1. alpha-PbF2 (Pnma), (010) surface, 7.7 Å film: RPBE E_vac − E_VBM 6.43 eV